{"compound": "reduced-density amorphous InGaZnO₄ (ρ = 5.24 g cm⁻³)", "system": "O atom (bonded to 1 In and 2 Ga; 2.99 Å from the defect) at interstitial H (charge -1; as H on metal; nearest metals In at 1.8 Å, In at 2.8 Å, Ga at 3.0 Å, Zn at 3.2 Å and In at 3.3 Å)", "method": "LAK on r²SCAN geometries", "remark": "such values missed their lab check; a learned potential made the glass; usually not the lowest form at this charge; includes a lasting rearrangement of the glass", "oxygen-17 quadrupolar coupling C_Q [MHz]": 4.27}